crystal  symmetry  system  method  remark  result
monoclinic CdSO₄·H₂O  No. 14  O self-interstitial (Oᵢ), growth conditions giving the lowest defect formation energy  r2SCAN with HSE06 band edges  -  defect formation energy ΔH_D,q (q = +1, E_F = E_V) 2.14 eV; defect formation energy ΔH_D,q (q = 0, E_F = E_V) 3.19 eV; defect formation energy ΔH_D,q (q = -1, E_F = E_V) 6.35 eV; defect formation energy ΔH_D,q (q = -2, E_F = E_V) 10.35 eV
rhombohedral GeTe  -  Zr on the Ge site (Zr_Ge), growth conditions giving the lowest defect formation energy  r2SCAN+rVV10 with HSE06 band edges  further charges may be stable  defect formation energy ΔH_D,q (q = +2, E_F = E_V) 1.27 eV; defect formation energy ΔH_D,q (q = +1, E_F = E_V) 1.80 eV
rhombohedral Sr₆CaHf(BO₃)₆  No. 148  N on the O site (N_O), at (0.04, 0.16, 0.38), Wyckoff 18f, defect E_form minimized over allowed chemical potentials  r2SCAN with HSE06 band edges  -  defect formation energy ΔH_D,q (q = +1, E_F = E_V) 1.87 eV; defect formation energy ΔH_D,q (q = 0, E_F = E_V) 2.50 eV; defect formation energy ΔH_D,q (q = -1, E_F = E_V) 4.86 eV
tetragonal BaCuSeF  No. 129  La on the Ba site (La_Ba), growth conditions giving the lowest defect formation energy  r2SCAN with HSE06 band edges  further charges may be stable  defect formation energy ΔH_D,q (q = +1, E_F = E_V) -0.28 eV
orthorhombic NaLaGa₄S₈  No. 70  F on the S site (F_S), lattice site 32h, frac. coords 0.0 0.34 0.5, in the growth limit where the defect forms most readily  r2SCAN with HSE06 band edges  -  defect formation energy ΔH_D,q (q = +1, E_F = E_V) -0.44 eV; defect formation energy ΔH_D,q (q = -1, E_F = E_V) 4.23 eV
trigonal Se  -  Cl on a lattice site (Cl_Se), growth conditions giving the lowest defect formation energy  r2SCAN+rVV10 with HSE06 band edges  -  defect formation energy ΔH_D,q (q = +1, E_F = E_V) 0.96 eV; defect formation energy ΔH_D,q (q = 0, E_F = E_V) 1.43 eV; defect formation energy ΔH_D,q (q = -1, E_F = E_V) 2.29 eV
hexagonal Ba₃(BO₃)P  No. 194  Be on the B site (Be_B), growth conditions giving the lowest defect formation energy  r2SCAN with HSE06 band edges  -  defect formation energy ΔH_D,q (q = 0, E_F = E_V) 1.31 eV; defect formation energy ΔH_D,q (q = -1, E_F = E_V) 1.36 eV
orthorhombic CuHg₂InS₄  No. 31  Li on the Hg site (Li_Hg), growth conditions giving the lowest defect formation energy  r2SCAN with HSE06 band edges  -  defect formation energy ΔH_D,q (q = +1, E_F = E_V) 1.13 eV; defect formation energy ΔH_D,q (q = 0, E_F = E_V) 0.77 eV; defect formation energy ΔH_D,q (q = -1, E_F = E_V) 0.80 eV
tetragonal ordered Ba₀.₈Sr₀.₂O  No. 87  interstitial H atom (Hᵢ), growth conditions giving the lowest defect formation energy  r2SCAN with HSE06 band edges  -  defect formation energy ΔH_D,q (q = +1, E_F = E_V) -1.27 eV; defect formation energy ΔH_D,q (q = -1, E_F = E_V) 4.15 eV
hexagonal NaPO₃NH₃  No. 173  antisite O on the N sublattice (O_N), Δμ from equilibrium with the host's decomposition products  r2SCAN with HSE06 band edges  -  defect formation energy ΔH_D,q (q = +1, E_F = E_V) -1.95 eV; defect formation energy ΔH_D,q (q = -1, E_F = E_V) 5.64 eV
double perovskite Sr₂ScSbO₆  No. 14  antisite Sb on the Sc sublattice (Sb_Sc), growth conditions giving the lowest defect formation energy  r2SCAN with HSE06 band edges  further charges may be stable  defect formation energy ΔH_D,q (q = +2, E_F = E_V) -5.25 eV; defect formation energy ΔH_D,q (q = +1, E_F = E_V) -1.68 eV; defect formation energy ΔH_D,q (q = 0, E_F = E_V) 1.55 eV
CaAl2Te4  P4/nbm  interstitial H, in the growth that favours it most  r2SCAN+rVV10 with HSE06 band edges  -  defect formation energy ΔH_D,q (q = +1, E_F = E_V) 0.89 eV; defect formation energy ΔH_D,q (q = -1, E_F = E_V) 3.29 eV
trigonal ordered ZnTe₀.₅Se₀.₅  No. 156  N on the Se site (N_Se), growth conditions giving the lowest defect formation energy  r2SCAN+rVV10 with HSE06 band edges  -  defect formation energy ΔH_D,q (q = 0, E_F = E_V) 2.33 eV; defect formation energy ΔH_D,q (q = -1, E_F = E_V) 2.41 eV
rhombohedral ordered GeTe₀.₂₅Se₀.₇₅  No. 160  Te vacancy (V_Te), growth conditions giving the lowest defect formation energy  r2SCAN+rVV10 with HSE06 band edges  further charges may be stable  defect formation energy ΔH_D,q (q = +2, E_F = E_V) 1.34 eV
zinc-blende ZnS  -  P on the S site (P_S), growth conditions giving the lowest defect formation energy  r2SCAN with HSE06 band edges  -  defect formation energy ΔH_D,q (q = +3, E_F = E_V) 1.52 eV; defect formation energy ΔH_D,q (q = +2, E_F = E_V) 1.04 eV; defect formation energy ΔH_D,q (q = +1, E_F = E_V) 1.12 eV; defect formation energy ΔH_D,q (q = 0, E_F = E_V) 1.31 eV; defect formation energy ΔH_D,q (q = -1, E_F = E_V) 2.33 eV
trigonal Ca₃Cu₂Zn₂As₄  No. 164  antisite Cu on the Zn sublattice (Cu_Zn), growth conditions giving the lowest defect formation energy  r2SCAN with HSE06 band edges  Its formation energy is below zero at every Fermi level, so either the crystal takes up this defect in bulk, or a competing phase that would limit it isn't listed  defect formation energy ΔH_D,q (q = 0, E_F = E_V) -0.26 eV; defect formation energy ΔH_D,q (q = -1, E_F = E_V) -0.25 eV
Na2PtSe2  Cmc21  Dy on Na's site, site 4a at 0 0.06 0, in the growth that favours it most  r2SCAN with HSE06 band edges  further charges may be stable  defect formation energy ΔH_D,q (q = +2, E_F = E_V) 0.11 eV; defect formation energy ΔH_D,q (q = +1, E_F = E_V) 1.46 eV; defect formation energy ΔH_D,q (q = 0, E_F = E_V) 3.15 eV
antiperovskite Sr₃GeO  No. 62  interstitial H atom (Hᵢ), growth conditions giving the lowest defect formation energy  r2SCAN+rVV10 with HSE06 band edges  -  defect formation energy ΔH_D,q (q = +1, E_F = E_V) 0.64 eV; defect formation energy ΔH_D,q (q = 0, E_F = E_V) 1.18 eV; defect formation energy ΔH_D,q (q = -1, E_F = E_V) 1.46 eV
tetradymite-type Bi₂Te₂Se  No. 166  antisite Te on the Bi sublattice (Te_Bi), growth conditions giving the lowest defect formation energy  r2SCAN+rVV10 with HSE06 band edges  -  defect formation energy ΔH_D,q (q = +1, E_F = E_V) 0.09 eV; defect formation energy ΔH_D,q (q = 0, E_F = E_V) 0.80 eV; defect formation energy ΔH_D,q (q = -1, E_F = E_V) 1.56 eV
orthorhombic Na₂Se₃  No. 62  interstitial H atom (Hᵢ), growth conditions giving the lowest defect formation energy  r2SCAN with HSE06 band edges  -  defect formation energy ΔH_D,q (q = +1, E_F = E_V) 0.90 eV; defect formation energy ΔH_D,q (q = 0, E_F = E_V) 1.64 eV; defect formation energy ΔH_D,q (q = -1, E_F = E_V) 2.00 eV
double perovskite Ca₂MgWO₆  -  La on the Ca site (La_Ca), growth conditions giving the lowest defect formation energy  r2SCAN with HSE06 band edges  further charges may be stable  defect formation energy ΔH_D,q (q = +1, E_F = E_V) -3.88 eV; defect formation energy ΔH_D,q (q = 0, E_F = E_V) 0.07 eV
anti-Ruddlesden-Popper Ca4Sb2O  I4/mmm  Te on Sb's site, in the growth that favours it most  r2SCAN+rVV10 with HSE06 band edges  -  defect formation energy ΔH_D,q (q = +1, E_F = E_V) -1.15 eV; defect formation energy ΔH_D,q (q = 0, E_F = E_V) 0.39 eV
triclinic ordered Hf₀.₇₅Zr₀.₂₅O₂  No. 1  Al on the Zr site (Al_Zr), growth conditions giving the lowest defect formation energy  r2SCAN with HSE06 band edges  further charges may be stable  defect formation energy ΔH_D,q (q = +1, E_F = E_V) 1.51 eV; defect formation energy ΔH_D,q (q = 0, E_F = E_V) 2.69 eV; defect formation energy ΔH_D,q (q = -1, E_F = E_V) 3.75 eV
monoclinic Na₈Ga₂O₇  No. 14  antisite Ga on the Na sublattice (Ga_Na), crystallographic site 4e at (-0.0, 0.23, 0.13), synthesis conditions most favoring the defect  r2SCAN with HSE06 band edges  -  defect formation energy ΔH_D,q (q = +2, E_F = E_V) -4.64 eV; defect formation energy ΔH_D,q (q = 0, E_F = E_V) 1.67 eV